Relaxed structures from a DFT study of the etch step (*GeH)(*Si)2Si(OH) + HF(g) + H2O(g) → (*Si)2SiF(OH) + *GeH2 + H2O(g) (HF breaking the Si-Ge dimer bond, with H2O as the proton's relay) on Si0.5Ge0.5(100), with OH on each dimer's Si and H on its Ge, on alternate sides of the row

They can include metastable forms, forms that only their symmetry keeps from distorting, and reference structures, such as a clean host or a free molecule. Many lattices were held, and may come from another functional. Learned potentials proposed many of the starting structures, and made any amorphous part.

A slab (1 F, 28 Ge, 27 H, 5 O and 28 Si atoms), relaxed in r2SCAN+rVV10 with the first 32 atoms held:
89
Lattice="11.0667 0 0 0 11.0667 0 0 0 27.5" pbc="T T F"
H 3.598 0.842 6.015
H 9.121 0.841 6.005
H 4.704 1.916 6.021
H 10.257 1.954 6.036
H 0.807 3.582 6.037
H 6.372 3.599 6.017
H 1.93 4.685 6.029
H 7.483 4.721 6.046
H 9.133 6.326 6.044
H 3.584 6.371 6
H 4.724 7.489 6.036
H 10.237 7.505 6.044
H 0.831 9.102 6.049
H 6.342 9.119 6.042
H 1.928 10.234 6.017
H 7.467 10.225 6.018
Ge 2.767 0 6.959
Ge 8.3 0 6.959
Si 0 2.767 6.959
Ge 5.533 2.767 6.959
Ge 2.767 5.533 6.959
Si 8.3 5.533 6.959
Si 0 8.3 6.959
Si 5.533 8.3 6.959
Si 1.383 1.383 8.343
Ge 6.917 1.383 8.343
Si 4.15 4.15 8.343
Ge 9.683 4.15 8.343
Si 1.383 6.917 8.343
Si 6.917 6.917 8.343
Ge 4.15 9.683 8.343
Ge 9.683 9.683 8.343
Si 2.721 2.809 9.675
Si 0.053 5.513 9.703
Ge 5.535 5.533 9.726
Ge 2.755 8.28 9.746
Si 8.253 8.303 9.689
Si 5.543 11.052 9.719
Ge 0.004 0.041 9.766
Ge 8.337 2.738 9.79
Ge 4.106 1.384 11.001
Ge 9.663 6.898 10.989
Si 1.366 4.127 11.134
Si 6.94 4.162 11.066
Si 1.399 9.697 11.073
Si 9.724 1.398 11.232
Ge 4.161 6.919 11.228
Ge 6.899 9.67 11.169
Ge 5.531 2.784 12.376
Si 8.283 5.539 12.368
Ge 11.052 8.314 12.379
Si 2.759 11.054 12.388
Si 0.045 2.761 12.581
Ge 2.725 5.492 12.619
Si 5.536 8.307 12.647
Ge 8.345 11.055 12.628
Si 1.44 1.286 13.85
Si 6.984 6.841 13.841
Ge 6.846 1.438 13.93
Ge 9.647 4.231 13.863
Si 9.772 9.609 13.915
Si 4.078 9.76 13.862
Ge 4.218 4.087 13.964
Ge 1.286 6.972 13.954
Si 5.002 0.461 15.097
Si 6.049 5.095 15.13
Ge 8.786 7.791 15.126
Ge 2.234 8.892 15.135
Si 0.447 10.616 15.126
Ge 3.254 2.185 15.155
Ge 7.774 3.334 15.165
Si 10.508 6.053 15.176
H 2.863 2.524 16.609
H 8.174 2.977 16.619
H 8.354 8.154 16.567
H 2.648 8.488 16.573
O 10.949 11.012 16.609
O 5.58 5.545 16.656
O 5.397 11.046 16.667
O 10.763 5.7 16.772
H 6.238 0.302 17.006
H 0.254 4.946 16.987
H 6.214 6.063 17.163
H 0.457 0.415 17.251
H 4.123 10.774 17.83
H 3.036 9.714 18.122
H 2.27 0.484 18.4
F 1.493 1.096 18.358
O 3.359 10.575 18.416

A slab (1 F, 28 Ge, 27 H, 5 O and 28 Si atoms), relaxed in r2SCAN+rVV10 with the first 32 atoms held:
89
Lattice="11.0667 0 0 0 11.0667 0 0 0 27.5" pbc="T T F"
H 3.598 0.842 6.015
H 9.121 0.841 6.005
H 4.704 1.916 6.021
H 10.257 1.954 6.036
H 0.807 3.582 6.037
H 6.372 3.599 6.017
H 1.93 4.685 6.029
H 7.483 4.721 6.046
H 9.133 6.326 6.044
H 3.584 6.371 6
H 4.724 7.489 6.036
H 10.237 7.505 6.044
H 0.831 9.102 6.049
H 6.342 9.119 6.042
H 1.928 10.234 6.017
H 7.467 10.225 6.018
Ge 2.767 0 6.959
Ge 8.3 0 6.959
Si 0 2.767 6.959
Ge 5.533 2.767 6.959
Ge 2.767 5.533 6.959
Si 8.3 5.533 6.959
Si 0 8.3 6.959
Si 5.533 8.3 6.959
Si 1.383 1.383 8.343
Ge 6.917 1.383 8.343
Si 4.15 4.15 8.343
Ge 9.683 4.15 8.343
Si 1.383 6.917 8.343
Si 6.917 6.917 8.343
Ge 4.15 9.683 8.343
Ge 9.683 9.683 8.343
Si 2.723 2.803 9.67
Si 0.044 5.529 9.704
Ge 5.537 5.53 9.723
Ge 2.754 8.279 9.748
Si 8.257 8.304 9.689
Si 5.542 11.054 9.721
Ge 0.001 0.04 9.767
Ge 8.338 2.732 9.792
Ge 4.097 1.376 11.008
Ge 9.67 6.925 11.013
Si 1.358 4.127 11.104
Si 6.941 4.159 11.064
Si 1.393 9.695 11.077
Si 9.715 1.384 11.24
Ge 4.17 6.918 11.221
Ge 6.909 9.674 11.163
Ge 5.537 2.77 12.377
Si 8.281 5.543 12.363
Ge 0 8.335 12.429
Si 2.759 11.03 12.396
Si 0.041 2.77 12.551
Ge 2.72 5.478 12.579
Si 5.552 8.313 12.632
Ge 8.357 11.023 12.659
Si 1.436 1.305 13.811
Ge 9.631 4.214 13.844
Si 6.996 6.855 13.837
Ge 6.856 1.425 13.943
Ge 4.224 4.114 13.932
Ge 1.327 6.946 13.94
Si 4.054 9.694 13.861
Si 9.798 9.613 14.003
Si 4.949 0.465 15.009
Ge 3.241 2.214 15.093
Si 6.04 5.119 15.113
Si 10.558 5.992 15.133
Ge 8.82 7.744 15.148
Ge 2.137 8.922 15.108
Ge 7.745 3.351 15.156
Si 0.096 0.024 15.261
O 9.883 1.014 15.716
H 10.09 1.728 16.331
H 2.818 8.317 16.455
H 2.872 2.466 16.583
H 8.12 3.047 16.632
H 8.366 8.077 16.596
O 5.221 0.022 16.678
O 10.922 5.424 16.656
O 5.574 5.555 16.651
F 0.775 11.051 16.804
H 5.845 0.588 17.149
H 0.531 5.916 17.134
H 6.187 6.135 17.114
H 3.019 9.465 17.311
H 4.041 10.771 17.339
H 2.325 10.859 17.424
O 3.126 10.375 17.758

A slab (1 F, 28 Ge, 27 H, 5 O and 28 Si atoms), relaxed in r2SCAN+rVV10 with the first 32 atoms held:
89
Lattice="11.0667 0 0 0 11.0667 0 0 0 27.5" pbc="T T F"
H 3.598 0.842 6.015
H 9.121 0.841 6.005
H 4.704 1.916 6.021
H 10.257 1.954 6.036
H 0.807 3.582 6.037
H 6.372 3.599 6.017
H 1.93 4.685 6.029
H 7.483 4.721 6.046
H 9.133 6.326 6.044
H 3.584 6.371 6
H 4.724 7.489 6.036
H 10.237 7.505 6.044
H 0.831 9.102 6.049
H 6.342 9.119 6.042
H 1.928 10.234 6.017
H 7.467 10.225 6.018
Ge 2.767 0 6.959
Ge 8.3 0 6.959
Si 0 2.767 6.959
Ge 5.533 2.767 6.959
Ge 2.767 5.533 6.959
Si 8.3 5.533 6.959
Si 0 8.3 6.959
Si 5.533 8.3 6.959
Si 1.383 1.383 8.343
Ge 6.917 1.383 8.343
Si 4.15 4.15 8.343
Ge 9.683 4.15 8.343
Si 1.383 6.917 8.343
Si 6.917 6.917 8.343
Ge 4.15 9.683 8.343
Ge 9.683 9.683 8.343
Si 2.721 2.804 9.669
Si 0.043 5.53 9.704
Ge 5.538 5.528 9.723
Ge 2.754 8.279 9.749
Si 8.257 8.305 9.688
Si 5.542 11.054 9.722
Ge 0.001 0.04 9.768
Ge 8.338 2.732 9.792
Ge 4.096 1.378 11.008
Ge 9.669 6.925 11.014
Si 1.357 4.127 11.103
Si 6.941 4.157 11.067
Si 1.392 9.694 11.077
Si 9.715 1.386 11.241
Ge 4.172 6.917 11.221
Ge 6.911 9.675 11.163
Ge 5.537 2.767 12.38
Si 8.284 5.541 12.366
Ge -0.001 8.334 12.43
Si 2.758 11.031 12.396
Si 0.041 2.771 12.554
Ge 2.722 5.476 12.576
Si 5.554 8.314 12.631
Ge 8.359 11.026 12.662
Si 1.438 1.306 13.815
Si 6.997 6.854 13.835
Ge 6.858 1.425 13.948
Ge 4.225 4.113 13.935
Ge 9.634 4.215 13.853
Ge 1.329 6.943 13.937
Si 4.054 9.695 13.856
Si 9.799 9.614 14.006
Si 4.951 0.461 15.011
Ge 3.246 2.212 15.1
Si 6.04 5.122 15.117
Si 10.562 5.999 15.138
Ge 8.819 7.743 15.148
Ge 2.139 8.917 15.104
Ge 7.745 3.352 15.163
Si 0.096 0.026 15.263
O 9.887 1.018 15.722
H 10.097 1.733 16.334
H 2.827 8.309 16.448
H 2.876 2.471 16.588
H 8.122 3.038 16.637
H 8.367 8.064 16.6
O 5.223 -0.001 16.673
O 10.934 5.457 16.669
O 5.575 5.575 16.65
F 0.776 11.041 16.805
H 5.87 0.538 17.145
H 0.581 5.925 17.111
H 6.157 6.21 17.081
H 3.017 9.446 17.303
H 4.041 10.748 17.341
H 2.331 10.844 17.436
O 3.13 10.351 17.761

A slab (1 F, 28 Ge, 27 H, 5 O and 28 Si atoms), relaxed in r2SCAN+rVV10 with the first 32 atoms held:
89
Lattice="11.0667 0 0 0 11.0667 0 0 0 27.5" pbc="T T F"
H 3.598 0.842 6.015
H 9.121 0.841 6.005
H 4.704 1.916 6.021
H 10.257 1.954 6.036
H 0.807 3.582 6.037
H 6.372 3.599 6.017
H 1.93 4.685 6.029
H 7.483 4.721 6.046
H 9.133 6.326 6.044
H 3.584 6.371 6
H 4.724 7.489 6.036
H 10.237 7.505 6.044
H 0.831 9.102 6.049
H 6.342 9.119 6.042
H 1.928 10.234 6.017
H 7.467 10.225 6.018
Ge 2.767 0 6.959
Ge 8.3 0 6.959
Si 0 2.767 6.959
Ge 5.533 2.767 6.959
Ge 2.767 5.533 6.959
Si 8.3 5.533 6.959
Si 0 8.3 6.959
Si 5.533 8.3 6.959
Si 1.383 1.383 8.343
Ge 6.917 1.383 8.343
Si 4.15 4.15 8.343
Ge 9.683 4.15 8.343
Si 1.383 6.917 8.343
Si 6.917 6.917 8.343
Ge 4.15 9.683 8.343
Ge 9.683 9.683 8.343
Si 2.72 2.801 9.668
Si 0.04 5.533 9.705
Ge 5.537 5.529 9.721
Ge 2.755 8.279 9.748
Si 8.262 8.304 9.69
Si 5.542 11.053 9.722
Ge 0 0.04 9.769
Ge 8.338 2.733 9.791
Ge 4.091 1.372 11.009
Ge 9.674 6.93 11.026
Si 1.352 4.125 11.095
Si 6.941 4.16 11.064
Si 1.392 9.693 11.077
Si 9.713 1.387 11.241
Ge 4.173 6.92 11.218
Ge 6.918 9.678 11.161
Ge 5.538 2.763 12.369
Si 8.274 5.548 12.367
Ge 0.015 8.334 12.447
Si 2.752 11.026 12.402
Si 0.033 2.777 12.553
Ge 2.719 5.47 12.56
Si 5.56 8.319 12.625
Ge 8.36 11.032 12.668
Si 1.435 1.316 13.814
Si 6.995 6.863 13.843
Ge 4.229 4.117 13.911
Ge 9.618 4.221 13.854
Ge 1.342 6.923 13.946
Si 4.059 9.688 13.853
Ge 6.851 1.432 13.953
Si 9.801 9.616 14.014
Si 4.939 0.463 15.006
Ge 3.247 2.226 15.089
Si 6.035 5.125 15.119
Si 10.554 5.997 15.139
Ge 2.193 8.865 15.137
Ge 7.73 3.361 15.177
Ge 8.819 7.749 15.158
Si 0.04 0.088 15.256
O 9.849 1.091 15.709
H 10.07 1.823 16.297
H 2.967 8.234 16.437
H 2.881 2.486 16.578
H 8.378 8.077 16.606
O 5.196 0.011 16.676
H 8.099 3.056 16.652
O 10.908 5.417 16.66
O 5.649 5.534 16.685
H 5.011 6.252 16.767
F 0.727 11.038 16.778
H 5.829 0.559 17.155
H 0.368 5.996 17.218
H 3.027 9.44 17.313
H 4.029 10.759 17.329
H 2.308 10.825 17.411
O 3.111 10.353 17.752

A slab (1 F, 28 Ge, 27 H, 5 O and 28 Si atoms), relaxed in r2SCAN+rVV10 with the first 32 atoms held:
89
Lattice="11.0667 0 0 0 11.0667 0 0 0 27.5" pbc="T T F"
H 3.598 0.842 6.015
H 9.121 0.841 6.005
H 4.704 1.916 6.021
H 10.257 1.954 6.036
H 0.807 3.582 6.037
H 6.372 3.599 6.017
H 1.93 4.685 6.029
H 7.483 4.721 6.046
H 9.133 6.326 6.044
H 3.584 6.371 6
H 4.724 7.489 6.036
H 10.237 7.505 6.044
H 0.831 9.102 6.049
H 6.342 9.119 6.042
H 1.928 10.234 6.017
H 7.467 10.225 6.018
Ge 2.767 0 6.959
Ge 8.3 0 6.959
Si 0 2.767 6.959
Ge 5.533 2.767 6.959
Ge 2.767 5.533 6.959
Si 8.3 5.533 6.959
Si 0 8.3 6.959
Si 5.533 8.3 6.959
Si 1.383 1.383 8.343
Ge 6.917 1.383 8.343
Si 4.15 4.15 8.343
Ge 9.683 4.15 8.343
Si 1.383 6.917 8.343
Si 6.917 6.917 8.343
Ge 4.15 9.683 8.343
Ge 9.683 9.683 8.343
Si 2.721 2.8 9.668
Si 0.04 5.533 9.704
Ge 5.536 5.53 9.721
Ge 2.755 8.279 9.748
Si 8.264 8.303 9.69
Si 5.542 11.054 9.723
Ge 0 0.04 9.769
Ge 8.337 2.734 9.79
Ge 4.09 1.371 11.011
Ge 9.676 6.931 11.026
Si 1.354 4.125 11.094
Si 6.941 4.16 11.063
Si 1.391 9.692 11.077
Si 9.713 1.388 11.24
Ge 4.172 6.92 11.22
Ge 6.919 9.678 11.16
Ge 5.536 2.766 12.369
Si 8.275 5.549 12.365
Ge 0.019 8.333 12.45
Si 2.75 11.023 12.404
Si 0.034 2.778 12.55
Ge 2.717 5.471 12.563
Si 5.56 8.321 12.623
Ge 8.36 11.032 12.666
Si 1.434 1.318 13.813
Si 6.995 6.865 13.839
Ge 4.23 4.121 13.914
Ge 9.618 4.221 13.85
Si 4.055 9.682 13.855
Ge 6.851 1.434 13.951
Ge 1.344 6.923 13.952
Si 9.802 9.616 14.013
Si 4.937 0.463 14.996
Ge 3.245 2.227 15.088
Si 6.041 5.128 15.119
Si 10.548 5.998 15.138
Ge 7.732 3.362 15.173
Ge 8.817 7.752 15.155
Ge 2.206 8.85 15.158
Si 0.029 0.1 15.254
O 9.839 1.102 15.702
H 10.059 1.837 16.287
H 3.004 8.204 16.43
H 2.883 2.481 16.579
H 8.1 3.059 16.649
H 8.373 8.079 16.602
O 5.197 0.015 16.675
O 10.879 5.414 16.663
O 5.671 5.536 16.688
H 5.02 6.241 16.777
F 0.717 11.042 16.77
H 5.813 0.581 17.157
H 0.246 6.028 17.264
H 3.042 9.456 17.334
H 4.067 10.774 17.31
H 2.328 10.837 17.41
O 3.13 10.37 17.753

A slab (1 F, 28 Ge, 27 H, 5 O and 28 Si atoms), relaxed in r2SCAN+rVV10 with the first 32 atoms held:
89
Lattice="11.0667 0 0 0 11.0667 0 0 0 27.5" pbc="T T F"
H 3.598 0.842 6.015
H 9.121 0.841 6.005
H 4.704 1.916 6.021
H 10.257 1.954 6.036
H 0.807 3.582 6.037
H 6.372 3.599 6.017
H 1.93 4.685 6.029
H 7.483 4.721 6.046
H 9.133 6.326 6.044
H 3.584 6.371 6
H 4.724 7.489 6.036
H 10.237 7.505 6.044
H 0.831 9.102 6.049
H 6.342 9.119 6.042
H 1.928 10.234 6.017
H 7.467 10.225 6.018
Ge 2.767 0 6.959
Ge 8.3 0 6.959
Si 0 2.767 6.959
Ge 5.533 2.767 6.959
Ge 2.767 5.533 6.959
Si 8.3 5.533 6.959
Si 0 8.3 6.959
Si 5.533 8.3 6.959
Si 1.383 1.383 8.343
Ge 6.917 1.383 8.343
Si 4.15 4.15 8.343
Ge 9.683 4.15 8.343
Si 1.383 6.917 8.343
Si 6.917 6.917 8.343
Ge 4.15 9.683 8.343
Ge 9.683 9.683 8.343
Si 2.728 2.789 9.675
Si 0.047 5.529 9.704
Ge 5.532 5.534 9.726
Ge 2.756 8.276 9.75
Si 8.277 8.293 9.687
Si 5.53 11.057 9.716
Ge 11.065 0.045 9.767
Ge 8.332 2.742 9.79
Ge 4.094 1.363 11.039
Ge 9.693 6.925 11.037
Si 1.364 4.125 11.092
Si 6.934 4.164 11.068
Si 1.399 9.702 11.07
Ge 6.906 9.667 11.12
Si 9.714 1.401 11.232
Ge 4.159 6.914 11.235
Ge 5.522 2.786 12.385
Si 8.276 5.551 12.367
Si 2.728 11.019 12.437
Si 0.043 2.788 12.547
Ge 0.024 8.368 12.451
Ge 2.708 5.457 12.592
Si 5.572 8.321 12.606
Ge 8.3 11.06 12.6
Si 1.436 1.344 13.836
Ge 9.634 4.234 13.847
Si 6.977 6.846 13.843
Ge 6.826 1.437 13.938
Si 9.699 9.631 13.92
Si 4.132 9.743 13.854
Ge 4.21 4.091 13.97
Ge 1.305 6.932 13.961
Si 11.023 0.056 15.137
Si 5.006 0.444 15.134
Si 6.07 5.081 15.135
Ge 8.778 7.779 15.143
Ge 3.258 2.187 15.181
Ge 7.772 3.328 15.156
Si 10.51 6.024 15.169
Ge 3.004 8.14 15.222
H 4.093 7.061 15.442
O 9.997 0.997 16.008
F 0.842 10.271 16.197
H 10.346 1.772 16.463
H 2.83 2.537 16.62
H 8.144 3.018 16.624
H 8.344 8.147 16.58
H 2.61 8.585 16.629
O 5.831 5.431 16.735
O 10.821 5.428 16.684
O 5.401 10.939 16.652
H 5.221 6.151 16.93
H 6.018 0.404 17.166
H 11.031 6.053 17.384
H 2.199 10.669 17.646
H 3.712 10.843 17.757
O 2.882 11.049 18.209

A slab (1 F, 28 Ge, 27 H, 5 O and 28 Si atoms), relaxed in r2SCAN+rVV10 with the first 32 atoms held:
89
Lattice="11.0667 0 0 0 11.0667 0 0 0 27.5" pbc="T T F"
H 3.598 0.842 6.015
H 9.121 0.841 6.005
H 4.704 1.916 6.021
H 10.257 1.954 6.036
H 0.807 3.582 6.037
H 6.372 3.599 6.017
H 1.93 4.685 6.029
H 7.483 4.721 6.046
H 9.133 6.326 6.044
H 3.584 6.371 6
H 4.724 7.489 6.036
H 10.237 7.505 6.044
H 0.831 9.102 6.049
H 6.342 9.119 6.042
H 1.928 10.234 6.017
H 7.467 10.225 6.018
Ge 2.767 0 6.959
Ge 8.3 0 6.959
Si 0 2.767 6.959
Ge 5.533 2.767 6.959
Ge 2.767 5.533 6.959
Si 8.3 5.533 6.959
Si 0 8.3 6.959
Si 5.533 8.3 6.959
Si 1.383 1.383 8.343
Ge 6.917 1.383 8.343
Si 4.15 4.15 8.343
Ge 9.683 4.15 8.343
Si 1.383 6.917 8.343
Si 6.917 6.917 8.343
Ge 4.15 9.683 8.343
Ge 9.683 9.683 8.343
Si 2.728 2.789 9.675
Si 0.047 5.528 9.704
Ge 5.532 5.534 9.726
Ge 2.756 8.276 9.749
Si 8.278 8.293 9.687
Si 5.53 11.057 9.717
Ge 11.065 0.046 9.767
Ge 8.332 2.742 9.789
Ge 4.093 1.363 11.039
Ge 9.694 6.924 11.036
Si 1.365 4.124 11.093
Si 6.934 4.164 11.068
Si 1.399 9.703 11.07
Ge 6.906 9.667 11.119
Si 9.715 1.402 11.232
Ge 4.158 6.914 11.235
Ge 5.521 2.787 12.385
Si 8.278 5.551 12.367
Si 2.726 11.019 12.439
Si 0.045 2.789 12.549
Ge 0.025 8.368 12.45
Ge 2.707 5.457 12.594
Si 5.572 8.322 12.605
Ge 8.3 11.061 12.597
Si 1.435 1.344 13.84
Si 6.975 6.845 13.841
Ge 6.827 1.438 13.936
Ge 9.638 4.236 13.85
Si 9.697 9.633 13.915
Si 4.133 9.745 13.854
Ge 4.21 4.09 13.97
Ge 1.304 6.933 13.964
Si 11.024 0.048 15.138
Si 5.006 0.446 15.134
Si 6.071 5.08 15.135
Ge 8.773 7.784 15.138
Ge 3.258 2.188 15.183
Ge 7.774 3.327 15.157
Si 10.506 6.032 15.175
Ge 3.008 8.136 15.22
H 4.098 7.055 15.425
O 10.005 0.98 16.027
F 0.848 10.249 16.183
H 10.36 1.745 16.494
H 2.833 2.542 16.621
H 8.147 3.015 16.624
H 8.34 8.156 16.574
H 2.628 8.572 16.635
O 5.83 5.435 16.735
O 10.808 5.453 16.697
O 5.403 10.95 16.655
H 5.201 6.14 16.922
H 6.075 0.378 17.137
H 10.946 6.091 17.403
H 2.217 10.656 17.622
H 3.718 10.897 17.773
O 2.865 0.025 18.186

A slab (1 F, 28 Ge, 27 H, 5 O and 28 Si atoms), relaxed in r2SCAN+rVV10 with the first 32 atoms held:
89
Lattice="11.0667 0 0 0 11.0667 0 0 0 27.5" pbc="T T F"
H 3.598 0.842 6.015
H 9.121 0.841 6.005
H 4.704 1.916 6.021
H 10.257 1.954 6.036
H 0.807 3.582 6.037
H 6.372 3.599 6.017
H 1.93 4.685 6.029
H 7.483 4.721 6.046
H 9.133 6.326 6.044
H 3.584 6.371 6
H 4.724 7.489 6.036
H 10.237 7.505 6.044
H 0.831 9.102 6.049
H 6.342 9.119 6.042
H 1.928 10.234 6.017
H 7.467 10.225 6.018
Ge 2.767 0 6.959
Ge 8.3 0 6.959
Si 0 2.767 6.959
Ge 5.533 2.767 6.959
Ge 2.767 5.533 6.959
Si 8.3 5.533 6.959
Si 0 8.3 6.959
Si 5.533 8.3 6.959
Si 1.383 1.383 8.343
Ge 6.917 1.383 8.343
Si 4.15 4.15 8.343
Ge 9.683 4.15 8.343
Si 1.383 6.917 8.343
Si 6.917 6.917 8.343
Ge 4.15 9.683 8.343
Ge 9.683 9.683 8.343
Si 2.72 2.812 9.673
Si 0.05 5.516 9.704
Ge 5.535 5.531 9.725
Ge 2.756 8.277 9.746
Si 8.255 8.302 9.691
Si 5.547 11.049 9.717
Ge 0.005 0.037 9.766
Ge 8.336 2.738 9.789
Ge 4.112 1.388 10.989
Ge 9.663 6.902 10.996
Si 1.365 4.133 11.133
Si 6.941 4.163 11.066
Si 1.399 9.692 11.075
Si 9.721 1.393 11.228
Ge 4.164 6.918 11.228
Ge 6.9 9.666 11.173
Ge 5.536 2.779 12.372
Si 8.281 5.539 12.371
Ge 11.058 8.311 12.394
Si 2.772 11.052 12.37
Si 0.037 2.763 12.568
Ge 2.721 5.501 12.622
Ge 8.344 11.053 12.634
Si 5.536 8.303 12.652
Si 1.449 1.294 13.815
Ge 6.833 1.426 13.934
Ge 4.221 4.092 13.949
Ge 9.644 4.226 13.858
Si 6.99 6.842 13.852
Si 9.768 9.605 13.93
Si 4.077 9.761 13.855
Ge 1.282 6.967 13.978
Si 5.004 0.435 15.121
Ge 3.27 2.176 15.121
Si 6.049 5.09 15.131
Ge 8.807 7.768 15.143
Si 0.504 10.599 15.076
Ge 7.771 3.324 15.156
Si 10.524 6.009 15.203
Ge 2.259 8.878 15.153
O 0.132 0.022 16.641
H 2.869 2.55 16.571
H 8.167 2.973 16.614
H 8.354 8.144 16.576
H 2.654 8.571 16.608
H 10.705 0.857 16.662
O 5.571 5.513 16.661
O 5.359 10.98 16.66
O 10.824 5.585 16.759
H 10.919 4.638 16.962
H 6.147 6.111 17.147
H 5.989 0.445 17.154
F 10.997 2.848 17.233
H 0.584 2.395 17.833
H 1.207 0.656 18.035
H 2.349 1.624 18.425
O 1.415 1.442 18.582

A slab (1 F, 28 Ge, 27 H, 5 O and 28 Si atoms), relaxed in r2SCAN+rVV10 with the first 32 atoms held:
89
Lattice="11.0667 0 0 0 11.0667 0 0 0 27.5" pbc="T T F"
H 3.598 0.842 6.015
H 9.121 0.841 6.005
H 4.704 1.916 6.021
H 10.257 1.954 6.036
H 0.807 3.582 6.037
H 6.372 3.599 6.017
H 1.93 4.685 6.029
H 7.483 4.721 6.046
H 9.133 6.326 6.044
H 3.584 6.371 6
H 4.724 7.489 6.036
H 10.237 7.505 6.044
H 0.831 9.102 6.049
H 6.342 9.119 6.042
H 1.928 10.234 6.017
H 7.467 10.225 6.018
Ge 2.767 0 6.959
Ge 8.3 0 6.959
Si 0 2.767 6.959
Ge 5.533 2.767 6.959
Ge 2.767 5.533 6.959
Si 8.3 5.533 6.959
Si 0 8.3 6.959
Si 5.533 8.3 6.959
Si 1.383 1.383 8.343
Ge 6.917 1.383 8.343
Si 4.15 4.15 8.343
Ge 9.683 4.15 8.343
Si 1.383 6.917 8.343
Si 6.917 6.917 8.343
Ge 4.15 9.683 8.343
Ge 9.683 9.683 8.343
Si 2.72 2.812 9.672
Si 0.051 5.517 9.705
Ge 5.534 5.531 9.727
Ge 2.755 8.277 9.746
Si 8.256 8.303 9.689
Si 5.548 11.05 9.717
Ge 0.002 0.04 9.766
Ge 8.332 2.739 9.791
Ge 4.115 1.392 10.989
Ge 9.663 6.904 10.995
Si 1.367 4.132 11.133
Si 6.936 4.161 11.073
Si 1.396 9.693 11.071
Si 9.718 1.396 11.231
Ge 4.16 6.915 11.228
Ge 6.906 9.669 11.169
Ge 5.529 2.78 12.387
Si 8.282 5.539 12.369
Ge 11.054 8.317 12.394
Si 2.773 11.051 12.36
Si 0.033 2.77 12.568
Ge 2.721 5.494 12.628
Si 5.542 8.301 12.639
Ge 8.34 11.062 12.64
Si 1.457 1.3 13.805
Si 6.986 6.841 13.844
Si 4.093 9.766 13.833
Ge 6.83 1.43 13.949
Ge 9.644 4.234 13.864
Si 9.762 9.609 13.932
Ge 4.211 4.087 13.975
Ge 1.274 6.961 13.972
Si 5.001 0.425 15.13
Si 6.049 5.095 15.139
Ge 8.788 7.778 15.143
Ge 2.271 8.878 15.11
Si 0.507 10.608 15.053
Ge 3.259 2.162 15.154
Ge 7.773 3.332 15.164
Si 10.512 6.022 15.206
O 0.108 0.002 16.629
H 2.801 2.478 16.601
H 8.183 2.985 16.617
H 8.324 8.166 16.565
H 2.706 8.57 16.563
O 5.356 10.916 16.645
O 5.572 5.536 16.662
O 10.844 5.494 16.718
H 0.363 0.896 16.884
H 5.822 0.445 17.24
H 6.203 6.031 17.196
H 10.623 6.094 17.463
H 0.355 9.864 17.873
H 1.483 8.855 18.172
O 0.617 9.142 18.487
F 10.165 7.221 18.6
H 10.759 8.012 18.564

A slab (1 F, 28 Ge, 27 H, 5 O and 28 Si atoms), relaxed in r2SCAN+rVV10 with the first 32 atoms held:
89
Lattice="11.0667 0 0 0 11.0667 0 0 0 27.5" pbc="T T F"
H 3.598 0.842 6.015
H 9.121 0.841 6.005
H 4.704 1.916 6.021
H 10.257 1.954 6.036
H 0.807 3.582 6.037
H 6.372 3.599 6.017
H 1.93 4.685 6.029
H 7.483 4.721 6.046
H 9.133 6.326 6.044
H 3.584 6.371 6
H 4.724 7.489 6.036
H 10.237 7.505 6.044
H 0.831 9.102 6.049
H 6.342 9.119 6.042
H 1.928 10.234 6.017
H 7.467 10.225 6.018
Ge 2.767 0 6.959
Ge 8.3 0 6.959
Si 0 2.767 6.959
Ge 5.533 2.767 6.959
Ge 2.767 5.533 6.959
Si 8.3 5.533 6.959
Si 0 8.3 6.959
Si 5.533 8.3 6.959
Si 1.383 1.383 8.343
Ge 6.917 1.383 8.343
Si 4.15 4.15 8.343
Ge 9.683 4.15 8.343
Si 1.383 6.917 8.343
Si 6.917 6.917 8.343
Ge 4.15 9.683 8.343
Ge 9.683 9.683 8.343
Si 2.723 2.809 9.674
Si 0.052 5.516 9.705
Ge 5.537 5.529 9.725
Ge 2.754 8.277 9.745
Si 8.255 8.303 9.69
Si 5.547 11.051 9.719
Ge 0.001 0.041 9.765
Ge 8.335 2.737 9.79
Ge 4.112 1.386 10.995
Ge 9.666 6.905 10.995
Si 1.366 4.128 11.132
Si 6.935 4.154 11.069
Si 1.398 9.698 11.069
Si 9.717 1.393 11.233
Ge 4.163 6.915 11.223
Ge 6.908 9.672 11.173
Ge 5.534 2.772 12.387
Si 8.281 5.537 12.362
Ge 11.049 8.33 12.391
Si 2.766 11.052 12.371
Si 0.042 2.757 12.571
Ge 2.728 5.489 12.617
Si 5.534 8.311 12.639
Ge 8.341 11.062 12.65
Si 1.445 1.282 13.825
Si 6.976 6.837 13.831
Si 4.078 9.761 13.846
Ge 9.634 4.216 13.855
Ge 1.306 6.987 13.948
Si 9.791 9.637 13.947
Ge 6.827 1.425 13.961
Ge 4.213 4.08 13.967
Si 4.985 0.43 15.135
Ge 3.247 2.168 15.149
Si 6.045 5.099 15.132
Si 10.519 6.045 15.124
Ge 8.789 7.786 15.103
Si 0.515 10.62 15.142
Ge 7.764 3.332 15.172
Ge 2.271 8.881 15.154
O 0.147 0.103 16.641
H 2.813 2.509 16.595
H 8.182 3 16.626
H 8.326 8.113 16.554
H 2.697 8.512 16.583
O 5.583 5.549 16.66
O 10.803 5.665 16.74
O 5.333 10.926 16.653
H 0.179 4.829 16.923
H 6.031 6.305 17.051
H 5.561 0.509 17.324
H 0.367 10.596 17.405
H 10.583 6.852 18.003
H 9.467 7.863 18.338
O 10.343 7.576 18.622
H 0.203 8.722 18.625
F 0.786 9.517 18.611
